1. fcc gold, Mn_{Au}: DFT (r2SCAN) local moment on the solute 4.3 μB, change in the total moment from the defect 4.5 μB